Simulation summary

compound  system  theory  Al–Al interatomic distance [Å]  closest Al-Br distance [Å]
gaseous [(AlBr3)2]⁻  doublet, rearranged, anion of: aluminium tribromide dimer  ωB97X-D3(BJ)  2.736  2.279